Simulation summary

DFT (PBEsol) run on MgHgZn2S4 [P3m1], As substituting for S (next to 3 Hg and 1 Zn), 1 in 16 (remark: doubtful: the moment doesn't fit the electron count, so bands are partly filled on this k-mesh) finished: net spin moment of the cell = 0.555 μB, largest spin moment on one atom = 0.100 μB
PBE+D3(BJ) run on In4P3Sb [I-42m], neutral P vacancy (site 2 of 2), 32-atom cell (remark: doubtful) finished: net spin moment of the cell = 0.331 μB, largest spin moment on one atom = 0.066 μB
DFT-LDA run on monoclinic ScInN2 [P2/m], neutral In monovacancy (VIn) (site 1 of 2), 24-atom supercell finished: net spin moment of the cell = 1.021 μB, largest spin moment on one atom = 0.282 μB
WC run on Ba2ZrTiO6 [P4mm], neutral O vacancy (next to 1 Ti), 30-atom cell (remark: doubtful: the moment doesn't fit the electron count, so bands are partly filled on this k-mesh) finished: net spin moment of the cell = 1.765 μB, largest spin moment on one atom = 0.351 μB
PBEsol+U run on trigonal Ge7Si [P3m1], P-on-Si substitution (PSi), site fraction 1/4 (remark: doubtful) finished: net spin moment of the cell = 0.137 μB, largest spin moment on one atom = 0.009 μB
r2SCAN meta-GGA run on triclinic silicon(IV) oxide [P1], Sb-on-Si substitution (SbSi) (site 3 of 4), site fraction 1/8 finished: net spin moment of the cell = 1 μB, largest spin moment on one atom = 0.244 μB
r2SCAN+rVV10 run on hexagonal WSeTe [P6_3mc], vanadium-on-W substitution, biaxial ε_∥ = -1.5% on (0001), doping level 1/8 (remark: doubtful: the moment doesn't fit the electron count, so bands are partly filled on this k-mesh) finished: net spin moment of the cell = 0.643 μB, largest spin moment on one atom = 0.441 μB
r2SCAN meta-GGA run on Na2MgPb [P63/mmc], neutral Pb vacancy, 32-atom cell (remark: doubtful: the moment doesn't fit the electron count, so bands are partly filled on this k-mesh) finished: net spin moment of the cell = 1.118 μB, largest spin moment on one atom = 0.020 μB
r2SCAN meta-GGA run on triclinic yttrium orthoscandate [P-1], neutral Y monovacancy (VY), 30-atom supercell finished: net spin moment of the cell = 1 μB, largest spin moment on one atom = 0.408 μB
DFT (PBEsol) run on tetragonal SrPbHf2O6 [I-42m], vanadium-on-Hf substitution, site fraction 1/8 finished: net spin moment of the cell = 1 μB, largest spin moment on one atom = 0.764 μB
DFT (PBE) run on rhombohedral Y3ScO6 [R3], Ba-on-Y substitution (BaY) (site 1 of 3), site fraction 1/9 finished: net spin moment of the cell = 1 μB, largest spin moment on one atom = 0.201 μB
DFT-LDA run on 6H-CdI2 [P3m1], Se substituting for I (site 3 of 6), 16.7% Se finished: net spin moment of the cell = 1 μB, largest spin moment on one atom = 0.433 μB
DFT-LDA run on monoclinic Mg3Cd2ZnSe6 [Cm], P-on-Se substitution (PSe) (site 5 of 6), 8.33% P doping (remark: doubtful) finished: net spin moment of the cell = 0.319 μB, largest spin moment on one atom = 0.165 μB
DFT (PBE) run on orthorhombic Hf2ZrMoO8 [Amm2], neutral O monovacancy (VO) (site 4 of 6), 24-atom supercell finished: net spin moment of the cell = 6 μB, largest spin moment on one atom = 2.495 μB
DFT-LDA run on trigonal Al6As2PSb3 [P31m], neutral P-on-Al antisite (PAl) (next to 1 As and 3 Sb), 36-atom supercell (remark: doubtful) finished: net spin moment of the cell = 0.000 μB
DFT (PBE) run on In6PAs3Sb2 [P3m1], neutral In vacancy (site 5 of 6), 36-atom cell (remark: doubtful: the moment doesn't fit the electron count, so bands are partly filled on this k-mesh) finished: net spin moment of the cell = 0.742 μB, largest spin moment on one atom = 0.052 μB